| Crystal | Symmetry | Functional | Result |
|---|---|---|---|
| LaNi2PtB | Imma | r2SCAN meta-GGA | bare intraband plasma frequency ħω_p 2.14 eV; lowest principal unscreened plasma frequency 1.94 eV; lowest plasmon frequency 10.16 eV; localised surface plasmon Q factor (−ε_1/ε_2) for 633 nm light 0.08; solar absorptance of an opaque sample 43 %; luminous transmittance T_lum for a 10 nm thin film 25 % |
| YAl4 | Imma | r2SCAN meta-GGA | bare intraband plasma frequency ħω_p 4.14 eV; lowest principal unscreened plasma frequency 3.32 eV; lowest plasmon frequency 14.81 eV; localised surface plasmon Q factor (−ε_1/ε_2) for 633 nm light 0.22; solar absorptance of an opaque sample 32 %; luminous transmittance T_lum for a 10 nm thin film 12 % |
| ScCoNiIn | F-43m | r2SCAN meta-GGA | bare intraband plasma frequency ħω_p 3.89 eV; lowest plasmon frequency 13.59 eV; solar absorptance of an opaque sample 45 %; luminous transmittance T_lum for a 10 nm thin film 27 %; average interband ε₂ between 800 and 2500 nm 29 |
| SrPd3Al2 | Cmcm | r2SCAN meta-GGA | bare intraband plasma frequency ħω_p 3.76 eV; lowest principal unscreened plasma frequency 2.98 eV; localised surface plasmon Q factor (−ε_1/ε_2) for 633 nm light 0.90; solar absorptance of an opaque sample 35 %; luminous transmittance T_lum for a 10 nm thin film 36 %; width of the hyperbolic frequency range 0.00 eV |
| Zr4AuGe | P4/mcc | r2SCAN meta-GGA | bare intraband plasma frequency ħω_p 3.00 eV; lowest principal unscreened plasma frequency 2.49 eV; lowest plasmon frequency 15.73 eV; localised surface plasmon Q factor (−ε_1/ε_2) for 633 nm light 0.09; solar absorptance of an opaque sample 41 %; luminous transmittance T_lum for a 10 nm thin film 26 % |
| Nb2CoZn3 | P63/mmc | r2SCAN meta-GGA | bare intraband plasma frequency ħω_p 2.96 eV; lowest plasmon frequency 16.58 eV; solar absorptance of an opaque sample 41 %; luminous transmittance T_lum for a 10 nm thin film 21 %; width of the hyperbolic frequency range 0.00 eV; average interband ε₂ between 800 and 2500 nm 44 |
| Ga14AlSn | P4/mmm | r2SCAN meta-GGA | bare intraband plasma frequency ħω_p 10.69 eV; lowest principal unscreened plasma frequency 10.41 eV; lowest plasmon frequency 13.73 eV; localised surface plasmon Q factor (−ε_1/ε_2) for 633 nm light 3.2; solar absorptance of an opaque sample 7 %; luminous transmittance T_lum for a 10 nm thin film 8 % |
| Ti3CO3 | P21/m | r2SCAN meta-GGA | bare intraband plasma frequency ħω_p 2.04 eV; lowest principal unscreened plasma frequency 1.23 eV; lowest plasmon frequency 12.45 eV; localised surface plasmon Q factor (−ε_1/ε_2) for 633 nm light 0.20; solar absorptance of an opaque sample 54 %; luminous transmittance T_lum for a 10 nm thin film 64 % |
| Pd5GeP | P4/mmm | r2SCAN meta-GGA | bare intraband plasma frequency ħω_p 4.16 eV; lowest principal unscreened plasma frequency 4.03 eV; lowest plasmon frequency 16.45 eV; localised surface plasmon Q factor (−ε_1/ε_2) for 633 nm light 0.06; solar absorptance of an opaque sample 41 %; luminous transmittance T_lum for a 10 nm thin film 18 % |
| Y2Pt2In | P4/mbm | r2SCAN meta-GGA | bare intraband plasma frequency ħω_p 4.38 eV; lowest principal unscreened plasma frequency 4.25 eV; lowest plasmon frequency 12.95 eV; localised surface plasmon Q factor (−ε_1/ε_2) for 633 nm light 0.03; solar absorptance of an opaque sample 40 %; luminous transmittance T_lum for a 10 nm thin film 28 % |
| TaPd6Ag | P4/mmm | r2SCAN meta-GGA | bare intraband plasma frequency ħω_p 4.65 eV; lowest principal unscreened plasma frequency 3.56 eV; lowest plasmon frequency 21.69 eV; solar absorptance of an opaque sample 40 %; luminous transmittance T_lum for a 10 nm thin film 11 %; width of the hyperbolic frequency range 0.00 eV |
| HfPdCuAl | P-6m2 | r2SCAN meta-GGA | bare intraband plasma frequency ħω_p 3.84 eV; lowest principal unscreened plasma frequency 2.42 eV; lowest plasmon frequency 14.23 eV; solar absorptance of an opaque sample 48 %; luminous transmittance T_lum for a 10 nm thin film 30 %; width of the hyperbolic frequency range 0.00 eV |